compound & method & distance to the nearest Co atom (at the step's foot) [Å] & Bader charge (at the step's foot) [e] & magnitude of its Hirshfeld spin moment (at the step's foot) [μB] \\
\hline
single Ta atom adsorbed at an A-type, square-microfaceted step of Co(0001) & RPBE & 2.36 & 0.78 & 0.85 \\